Simulation summary

r2SCAN+rVV10 shifted to the HSE06 gap gives CsBe2SbBr8 in R-3, #148 a long-wavelength refractive index of 2.08, an ion-clamped dielectric constant of 4.34, a real refractive index (589 nm) of 2.20, a long-wavelength birefringence of 0.021, a birefringence at a wavelength of 589 nm of 0.030 and an Abbe number Vd of 11.

r2SCAN+rVV10 shifted to the HSE06 gap predicts that C22H34MnN6O12 in P-1 has a long-wavelength refractive index of 1.66, an ion-clamped dielectric constant of 2.76, a real refractive index (589 nm) of 1.69, a long-wavelength birefringence of 0.184, a birefringence at a wavelength of 589 nm of 0.218 and an E_onset (direct absorption, α = 1/μm) of 2.73 eV.

r2SCAN shifted to the HSE06 gap gives Sr3BiAlO6 in P2_1/c, #14 a long-wavelength refractive index of 1.98, an ion-clamped dielectric constant of 3.91, a real refractive index (589 nm) of 2.03, a long-wavelength birefringence of 0.019, a birefringence at a wavelength of 589 nm of 0.025 and an Abbe number Vd of 24.

r2SCAN shifted to the HSE06 gap predicts that Ce2AcNpO8 in Pmmm, #47 has a long-wavelength refractive index of 2.28, an ion-clamped dielectric constant of 5.19, a real refractive index (589 nm) of 2.38, a long-wavelength birefringence of 0.196, a birefringence at a wavelength of 589 nm of 0.215 and an Abbe number Vd of 14.

r2SCAN shifted to the HSE06 gap gives Rb8Ga5H15 in Fd-3 a long-wavelength refractive index of 1.84, an ion-clamped dielectric constant of 3.39, a real refractive index (589 nm) of 1.93, an Abbe number Vd of 13, an E_onset (direct absorption, α = 1/μm) of 3.71 eV and a calculated blueshift of the absorption onset from the bandgap of 0.04 eV.

r2SCAN+rVV10 shifted to the HSE06 gap predicts that Rb2LiGaAs2 in Ibam has a long-wavelength refractive index of 2.67, an ion-clamped dielectric constant of 7.12, a real refractive index (589 nm) of 3.22, a long-wavelength birefringence of 0.200, a birefringence at a wavelength of 589 nm of 0.347 and an E_onset (direct absorption, α = 1/μm) of 1.99 eV.

r2SCAN shifted to the HSE06 gap gives BaSrHf2O6 in I-42m, #121 a long-wavelength refractive index of 1.99, an ion-clamped dielectric constant of 3.95, a real refractive index (589 nm) of 2.02, a long-wavelength birefringence of 0.013, a birefringence at a wavelength of 589 nm of 0.014 and an Abbe number Vd of 43.

r2SCAN+rVV10 shifted to the HSE06 gap predicts that Cs4H2BrCl in P2/m has a long-wavelength refractive index of 1.64, an ion-clamped dielectric constant of 2.69, a real refractive index (589 nm) of 1.67, a long-wavelength birefringence of 0.007, a birefringence at a wavelength of 589 nm of 0.009 and an Abbe number Vd of 27.

r2SCAN shifted to the HSE06 gap gives K3ReTeO8 in R3m a long-wavelength refractive index of 1.74, an ion-clamped dielectric constant of 3.03, a real refractive index (589 nm) of 1.77, a long-wavelength birefringence of 0.010, a birefringence at a wavelength of 589 nm of 0.010 and an Abbe number Vd of 34.

r2SCAN+rVV10 shifted to the HSE06 gap predicts that KSn3As3 in Pnma, #62 has a long-wavelength refractive index of 3.61, an ion-clamped dielectric constant of 13.0, a real refractive index (589 nm) of 4.58, a long-wavelength birefringence of 0.106, a birefringence at a wavelength of 589 nm of 1.099 and an E_onset (direct absorption, α = 1/μm) of 1.20 eV.

r2SCAN+rVV10 shifted to the HSE06 gap predicts that Ba4Ga2Te2S5 in P4/mbm has a long-wavelength refractive index of 2.42, an ion-clamped dielectric constant of 5.85, a real refractive index (589 nm) of 2.56, a long-wavelength birefringence of 0.085, a birefringence at a wavelength of 589 nm of 0.097 and an Abbe number Vd of 13.

r2SCAN shifted to the HSE06 gap gives RbCaAsO4 in Cmcm, #63 a long-wavelength refractive index of 1.68, an ion-clamped dielectric constant of 2.83, a real refractive index (589 nm) of 1.70, a long-wavelength birefringence of 0.037, a birefringence at a wavelength of 589 nm of 0.038 and an Abbe number Vd of 55.